Computed values

* SnSbTe (P4/nmm): r2SCAN+rVV10 cell volume per atom 30 Å^3/atom